DFT results

formula, space group, functional, Ni-sublattice mean force constant at the r2SCAN level [N/m]
orthorhombic YbNiIn4, Cmcm, "r2SCAN, harmonic", 103